DFT results

HSE06 predicts that rhombohedral Ca₂Pt₃Cu [R3̄m] has a density of states within about 0.4 eV of the Fermi level of 0.392 states/eV per atom. LDA predicts that Hf5Se6Te4 [Cm] has a density of states within about 0.4 eV of the Fermi level of 0.188 states/eV per atom. HISS predicts that Zr_Sc in cubic YScAl₄ [F4̄3m] (1 in 8) has a density of states within about 0.4 eV of the Fermi level of 0.391 states/eV per atom. r²SCAN predicts that Pt substituting for Au in AuCu [Pm-3m] (1 in 16) has a density of states within about 0.4 eV of the Fermi level of 0.278 states/eV per atom. r2SCAN+rVV10 predicts that S substituting for N in Hf4InGaN2 [P-6m2] (1 in 8) has a density of states within about 0.4 eV of the Fermi level of 0.322 states/eV per atom. MS-B86bl gives neutral Vac_Ti in rhombohedral Hf₂NbTi₂C₅ [R3̄m] (40-atom cell) a density of states within about 0.4 eV of the Fermi level of 0.238 states/eV per atom. GGA-PBEsol gives Ni_Pd (next to 4 Nb and 8 Pd) in tetragonal ScNbPd₆ [P4/mmm] (1 in 24) a density of states within about 0.4 eV of the Fermi level of 0.471 states/eV per atom. GGA-PBEsol predicts that Sn_Ir in A15 V₃Ir (1 in 8) has a density of states within about 0.4 eV of the Fermi level of 0.898 states/eV per atom. r²SCAN gives hexagonal WS₂O [P6/mmm] a density of states within about 0.4 eV of the Fermi level of 0.346 states/eV per atom. r2SCAN+SOC predicts that neutral Srᵢ in hexagonal SrPd₃Au₂ [P6/mmm] (36-atom cell) has a density of states within about 0.4 eV of the Fermi level of 0.456 states/eV per atom. BLYP predicts that neutral Zn_Ta in cubic TaMn₄Zn [F4̄3m] (24-atom cell) (remark: doubtful) has a density of states within about 0.4 eV of the Fermi level of 1.284 states/eV per atom, a net spin moment of the cell of 4.58 μB and a largest spin moment on one atom of 0.594 μB. optB88-vdW gives neutral Vac_Y in tetragonal YPd₅Ga [P4/mmm] (28-atom cell) a density of states within about 0.4 eV of the Fermi level of 0.653 states/eV per atom. GGA-PBEsol gives a neutral Cu vacancy in SrCuGe [P-6m2] (24-atom cell) a density of states within about 0.4 eV of the Fermi level of 0.612 states/eV per atom. HSE12 gives Pd3Tl2S2 [R-3m] a density of states within about 0.4 eV of the Fermi level of 0.352 states/eV per atom. OFR2 predicts that neutral Vac_Pd (next to 8 Pd and 4 Zr) in tetragonal LaZrPd₆ [P4/mmm] (32-atom cell) has a density of states within about 0.4 eV of the Fermi level of 0.204 states/eV per atom. r²SCAN gives V substituting for Ti in ZrTi2Mo [P4/mmm] (1 in 16) a density of states within about 0.4 eV of the Fermi level of 1.337 states/eV per atom.